Computed values

r2SCAN+rVV10 with HSE06 band edges run on PtS2 on MoTeSe finished: conduction-band edge of PtS2 above that of MoTeSe = -0.080 eV
HSE06 + SOC run on junction between Ge and Si0.21875Ge0.71875Sn0.0625 on a (110) Ge substrate finished: conduction-band edge of Si0.21875Ge0.71875Sn0.0625 above that of Ge = 0.055 eV, valence-band edge of Ge above that of Si0.21875Ge0.71875Sn0.0625 = 0.087 eV, calculated band gap E_g of Ge = 0.716 eV, calculated band gap E_g of Si0.21875Ge0.71875Sn0.0625 = 0.858 eV
DFT (r2SCAN) run on IrSi contact on CdSe(0001) finished: interfacial energy = 1.62 J/m^2
r2SCAN+rVV10 run on Ir2P(110) [Fm-3m]/La2Hf2O7(110) [Fd-3m] interface finished: d_min (film–substrate) = 2.08 angstrom, interface dipole potential step ΔV = 1.86 eV
r2SCAN+rVV10 run on BaSnO3(110) [Pm-3m]/LaScO3(001) [Pnma] interface finished: separation work = 3.24 J/m^2, d_min (film–substrate) = 2.03 angstrom, interface dipole potential step ΔV = 0.16 eV
r2SCAN+rVV10 with HSE06 band edges run on BaAl2O4(0001) [P6322] on a MoTe2(0001) [P63/mmc] substrate finished: valence-band edge of BaAl2O4 above that of MoTe2 = -1.82 eV, conduction-band edge of BaAl2O4 above that of MoTe2 = 2.61 eV
r2SCAN+rVV10 run on TiO2(112) [I41/amd]/GaAs(110) [F-43m] interface finished: separation work = 0.48 J/m^2, d_min (film–substrate) = 1.86 angstrom, interface dipole potential step ΔV = 0.15 eV
r2SCAN+rVV10 with HSE06 band edges run on BaTiO3(110) [P4mm] on a BAs(110) [F-43m] substrate finished: valence-band edge of BaTiO3 above that of BAs = -3.46 eV, conduction-band edge of BaTiO3 above that of BAs = -1.93 eV
r2SCAN+rVV10 with HSE06 band edges run on Ti(11-20)/single-layer TiS3 (remark: the sheet didn't stay whole; this method failed a lab check: a barrier's change between two contacts, against spectra) finished: E_c − E_F at the interface = -0.016 eV, E_F − E_v at the interface = 1.131 eV
r2SCAN+rVV10 run on Rh(111) on KCl(110) (rock salt structure) finished: interfacial distance = 2.64 angstrom
r2SCAN+rVV10 with HSE06 band edges run on Pd2B(010) [Pnnm] contact on PtO2(110) [Pnnm] (remark: this method failed a lab check: a barrier's change between two metals on one substrate) finished: E_c − E_F at the interface = 0.81 eV, E_F − E_v at the interface = 1.30 eV
dielectric-dependent PBE0 run on film of amorphous La0.7Zr0.3O1.65 on single-layer WS2 (remark: a learned potential made the glass; this method failed its lab check) finished: calculated forbidden gap width of the dielectric = 5.465 eV
r2SCAN with HSE06 band edges run on LaPd3 contact on AlP(001) (remark: this method failed its lab check) finished: E_c − E_F at the interface = 0.70 eV, E_F − E_v at the interface = 1.56 eV
r2SCAN with HSE06 band edges run on largely disordered Mg3Hf gate electrode on amorphous Al2O3, with 7 interfacial O atoms per nm² (remark: a learned potential made the glass; doubtful) finished: E_F − E_v at the interface = 5.10 eV
HSE06 + SOC run on Zn0.6875Mg0.3125S0.625Te0.375/Zn0.4375Cd0.5625S on GaAs(001) finished: conduction-band edge of Zn0.4375Cd0.5625S above that of Zn0.6875Mg0.3125S0.625Te0.375 = -0.713 eV, valence-band edge of Zn0.6875Mg0.3125S0.625Te0.375 above that of Zn0.4375Cd0.5625S = 1.069 eV, calculated band gap E_g of Zn0.6875Mg0.3125S0.625Te0.375 = 2.154 eV, calculated band gap E_g of Zn0.4375Cd0.5625S = 2.510 eV
r2SCAN+rVV10 with HSE06 band edges run on SmRh(100) [Pm-3m] contact on NaCl(100) [Fm-3m] (remark: this method failed a lab check: a barrier's change between two metals on one substrate; 4f levels left out) finished: E_c − E_F at the interface = 1.85 eV, E_F − E_v at the interface = 4.84 eV
HSE06 + SOC run on In0.125Ga0.875As0.875P0.125/AlAs0.875P0.125 on AlAs0.75P0.25(001) finished: conduction-band edge of AlAs0.875P0.125 above that of In0.125Ga0.875As0.875P0.125 = 0.053 eV, valence-band edge of In0.125Ga0.875As0.875P0.125 above that of AlAs0.875P0.125 = 0.646 eV, calculated band gap E_g of In0.125Ga0.875As0.875P0.125 = 1.253 eV, calculated band gap E_g of AlAs0.875P0.125 = 1.951 eV
r2SCAN with HSE06 band edges run on Lu3Si5 contact on Si(001), with P segregated at the interface (remark: this method failed its lab check) finished: E_c − E_F at the interface = 0.02 eV, E_F − E_v at the interface = 1.10 eV
r2SCAN with hybrid band edges run on film of amorphous Al0.7Ti0.3O1.65 on 4H-SiC (remark: a learned potential made the glass) finished: valence band offset (VBO, hole barrier) = 2.868 eV
DFT (r2SCAN) run on crystalline V3TaC4 gate electrode on amorphous ZrO2, with 2 interfacial O atoms per nm² (remark: a learned potential made the glass; this method failed its lab check) finished: effective work function of the metal on the dielectric = 4.737 eV
r2SCAN+rVV10 run on F-43m BP(110) on F-43m AlAs(110) finished: separation work = 1.58 J/m^2, d_min (film–substrate) = 2.07 angstrom, interface dipole potential step ΔV = 0.98 eV
r2SCAN with HSE06 band edges run on Ca contact on GaN(000-1) (remark: this method failed its lab check) finished: E_c − E_F at the interface = 0.69 eV, E_F − E_v at the interface = 2.46 eV
DFT (r2SCAN) run on TaV2 contact on SiGe(110) finished: interfacial energy = 0.35 J/m^2
r2SCAN+rVV10 with HSE06 band edges run on Bi2TeO6(010) [Cmce] on an YTaO4(001) [P2/c] substrate finished: valence-band edge of Bi2TeO6 above that of YTaO4 = 0.36 eV, conduction-band edge of Bi2TeO6 above that of YTaO4 = -2.31 eV
r2SCAN+rVV10 run on HfZrO4(110) [P-1] [baddeleyite (110)]/GaO2H(100) [Pnma] interface finished: separation work = 1.23 J/m^2, d_min (film–substrate) = 0.98 angstrom, interface dipole potential step ΔV = -0.87 eV
r2SCAN+rVV10 run on PaN(100) [Fm-3m]/HfSi2(010) [Cmcm] interface finished: separation work = 4.78 J/m^2, d_min (film–substrate) = 2.23 angstrom, contact potential difference = -1.20 eV
r2SCAN+rVV10 run on Pt(111) on O-ended PtCoO2(0001) (delafossite structure) finished: ideal work of separation (W_sep) = 3.05 J/m^2, W_adh (upper limit 2 × metal surface energy) = 3.05 J/m^2, Young's contact angle = 63 deg, interfacial distance = 2.05 angstrom
HSE06 + SOC run on junction between ZnS0.9375Te0.0625 and ZnS0.5625Se0.4375 on a (001) Hg0.1875Zn0.8125S substrate finished: conduction-band edge of ZnS0.5625Se0.4375 above that of ZnS0.9375Te0.0625 = -0.004 eV, valence-band edge of ZnS0.9375Te0.0625 above that of ZnS0.5625Se0.4375 = 0.005 eV, calculated band gap E_g of ZnS0.9375Te0.0625 = 2.816 eV, calculated band gap E_g of ZnS0.5625Se0.4375 = 2.817 eV
r2SCAN+rVV10 with HSE06 band edges run on ZnS(110) [F-43m] on a Ba2TiO4(10-1) [P21/c] substrate finished: valence-band edge of ZnS above that of Ba2TiO4 = 0.84 eV, conduction-band edge of ZnS above that of Ba2TiO4 = -1.52 eV
r2SCAN+rVV10 run on DyH2(111) [Fm-3m]/Ti3AlC2(0001) [P63/mmc] interface finished: separation work = 2.27 J/m^2, d_min (film–substrate) = 1.98 angstrom, contact potential difference = -1.72 eV
r2SCAN with HSE06 band edges run on ZrIr3 contact on Ge(001) (remark: this method failed its lab check) finished: E_c − E_F at the interface = 0.49 eV, E_F − E_v at the interface = 0.16 eV
HSE06 + SOC run on junction between Al0.625Ga0.375As and AlAs0.8125P0.1875 on a (001) GaAs substrate finished: conduction-band edge of AlAs0.8125P0.1875 above that of Al0.625Ga0.375As = -0.290 eV, valence-band edge of Al0.625Ga0.375As above that of AlAs0.8125P0.1875 = 0.294 eV, calculated band gap E_g of Al0.625Ga0.375As = 1.955 eV, calculated band gap E_g of AlAs0.8125P0.1875 = 1.959 eV